NbWGeSi3 (space group P4mm), neutral Ge vacancy, 24-atom cell by HSE06 => density of states within about 0.4 eV of the Fermi level 0.344 states/eV per atom
Ir8Ni3 (space group C2/m) by r2SCAN => density of states within about 0.4 eV of the Fermi level 1.151 states/eV per atom
ZrPtPd2 (space group P4/mmm), Ti substituting for Zr, 1 in 8 by HSE06 (remark: doubtful: the average over energy may be far from the value at the Fermi level itself, and can even change the other way) => density of states within about 0.4 eV of the Fermi level 0.327 states/eV per atom
2H-NbSe2 (space group P63/mmc), Mg substituting for Nb, 1 in 8 by GFN1-xTB (tight binding) (remark: doubtful: it relaxed to a cell whose proportions differ from the given one's by over 8%) => density of states within about 0.4 eV of the Fermi level 1.005 states/eV per atom
Fe5Pt2Ni (space group Pbam), neutral Ni vacancy, 32-atom cell by r2SCAN => density of states within about 0.4 eV of the Fermi level 0.684 states/eV per atom, spin polarisation near the Fermi level -63.04 %, net spin moment of the cell 65.25 μB, largest spin moment on one atom 3.141 μB
Cu3Pt4 (space group I4/mmm), Ir_Pt (site 1 of 2), sublattice concentration 1/20 by PBEsol => density of states within about 0.4 eV of the Fermi level 0.944 states/eV per atom
Ni12Pd2PtFe (space group Pmm2) by PBEsol => density of states within about 0.4 eV of the Fermi level 1.412 states/eV per atom, spin polarisation near the Fermi level -61.67 %, largest spin moment on one atom 2.873 μB
Al3CuRh4 (space group Pmmm), Cu_Rh (q = 0) (next to 4 Al and 4 Cu), 32 atoms/cell by r²SCAN+SOC => density of states within about 0.4 eV of the Fermi level 0.319 states/eV per atom
In2SnGeGa2Te6 (space group Amm2) by HISS => density of states within about 0.4 eV of the Fermi level 0.314 states/eV per atom, energy of mixing from InGeGaTe3 and InSnGaTe3 in the I4mm structure 4.718 meV/atom
SrLa5Au6 (space group C2/m), Pt substituting for Au (next to 6 Au, 6 La and 2 Sr), 1 in 18 by mBEEF => density of states within about 0.4 eV of the Fermi level 0.736 states/eV per atom
InIr8 (space group I4/mmm) by r²SCAN+rVV10 => density of states within about 0.4 eV of the Fermi level 1.091 states/eV per atom
In2RuHf6 (space group P-62m) by HSE06 => density of states within about 0.4 eV of the Fermi level 0.753 states/eV per atom
TaTi3S2Te5Se (space group Pm) by HSE12s => density of states within about 0.4 eV of the Fermi level 0.384 states/eV per atom
YMnRuC2 (space group I-4m2), neutral Y vacancy, 25-atom cell by LDA => density of states within about 0.4 eV of the Fermi level 0.706 states/eV per atom, spin polarisation near the Fermi level -7.30 %, net spin moment of the cell 1.735 μB, largest spin moment on one atom 0.391 μB
ZnY2Ge (space group C2/m) by r2SCAN => density of states within about 0.4 eV of the Fermi level 0.491 states/eV per atom, shear modulus (Hill average) 35.03 GPa, Young's modulus (Hill average) 90.42 GPa, Poisson's ratio (Hill average) 0.291, longitudinal speed of sound in a polycrystal 4.495 km/s, transverse speed of sound in a polycrystal 2.442 km/s
Ni2TaS3 (space group P21/m) by LDA => density of states within about 0.4 eV of the Fermi level 0.607 states/eV per atom